formula; symmetry; functional; remark; E_mix (ref. CaSn2 and CaAs2, both Cmcm) [meV/atom]
Ca4Sn3As5; Cm; rev-vdW-DF2; doubtful: it includes the strain energy of another functional's geometry; 11.71